{"compound": "MgPb₃S₄", "space_group": "No. 12", "system": "under biaxial strain of -1% in the (001) plane", "method": "DFT-r2SCAN", "mean electron mass [m_e]": 0.26}
{"compound": "GeSe₂", "space_group": "No. 122", "system": "2 GPa", "method": "DFT-HSE06", "mean electron mass [m_e]": 0.51}
{"compound": "GaAl₃P₃As", "space_group": "No. 160", "system": "fixed GaAl₃P₃Sb cell", "method": "DFT (LDA)", "remark": "doubtful", "mean electron mass [m_e]": 0.34}
{"compound": "Na₂AlBSe₄", "space_group": "No. 82", "method": "r²SCAN-L", "mean electron mass [m_e]": 0.25}
{"compound": "Ga₃BP₄", "space_group": "No. 121", "method": "DFT-PBEsol", "mean electron mass [m_e]": 0.31}
{"compound": "MgAl₂Se₄", "space_group": "No. 166", "method": "rev-vdW-DF2", "mean electron mass [m_e]": 0.17}
{"compound": "PbCd₃S₄", "space_group": "No. 6", "method": "TM", "remark": "doubtful: it relaxed to a cell whose proportions differ from the given one's by over 8%", "mean electron mass [m_e]": 0.37}
{"compound": "palmierite-type Ba₃V₂O₈", "system": "under biaxial strain of -2% in the (0001) plane", "method": "DFT-r2SCAN", "mean electron mass [m_e]": 2.19}
{"compound": "CdTiWO₆", "space_group": "No. 163", "method": "DFT-r2SCAN", "mean electron mass [m_e]": 1.49}
{"compound": "LiMgSeH", "space_group": "No. 166", "method": "r²SCAN+rVV10", "mean electron mass [m_e]": 0.59}
{"compound": "Cs₂Ba₂PAs", "space_group": "No. 99", "method": "DFT-r2SCAN", "mean electron mass [m_e]": 0.32}
{"compound": "SO₃", "space_group": "No. 14", "system": "-1% [001] uniaxial strain", "method": "r²SCAN+D3(BJ)", "mean electron mass [m_e]": 0.79}
{"compound": "monoclinic HfO2", "space_group": "P21/c", "system": "-2.25% biaxial strain in the (001) plane, other dimensions held", "method": "DFT (LDA)", "mean electron mass [m_e]": 1.08}
{"compound": "CdBe₂HgTe₄", "space_group": "No. 121", "method": "TPSS", "mean electron mass [m_e]": 0.27}
{"compound": "Si", "space_group": "No. 12", "method": "rMS-RPBEl", "mean electron mass [m_e]": 0.31, "expt.": "Si (phase not stated): electron mass = 0.19 m_e (smallest effective mass)"}
{"compound": "Na3LiO4", "space_group": "Amm2", "method": "DFT-PBEsol", "mean electron mass [m_e]": 1.14}
{"compound": "Ne", "space_group": "Im-3m", "system": "+1% biaxial strain in the (001) plane", "method": "r²SCAN+D3(BJ)", "mean electron mass [m_e]": 0.76, "expt.": "unstrained Ne (solid, Fm-3m): electron mass = 0.5 m_e (from Wannier series of methyl iodide impurity, impurity absorption spectra)"}
{"compound": "C₈H₆S₂", "space_group": "No. 14", "method": "SCC-DFTB+LJ (tight binding)", "remark": "doubtful", "mean electron mass [m_e]": 7.61}
{"compound": "La₂YIn₃Se₆", "space_group": "No. 12", "method": "HSE12s", "mean electron mass [m_e]": 0.61}
{"compound": "BaYLiTe₃", "space_group": "No. 11", "method": "LAK", "mean electron mass [m_e]": 0.43}
{"compound": "C₁₆H₄₈Ge₄Ga₂P₂", "space_group": "No. 2", "method": "rVV10", "mean electron mass [m_e]": 0.48}
{"compound": "In₃Al₂B₃P₈", "space_group": "No. 16", "system": "under biaxial strain of +1% in the (010) plane", "method": "DFT-r2SCAN", "mean electron mass [m_e]": 0.29}
{"compound": "InSH", "space_group": "No. 6", "system": "-2% [001] uniaxial strain", "method": "SCAN+rVV10", "mean electron mass [m_e]": 0.33}
{"compound": "Pb₂CdS₂Se", "space_group": "No. 44", "system": "sheared by +2.25% between the [001] and [100] axes", "method": "DFT-HSE06", "mean electron mass [m_e]": 0.19}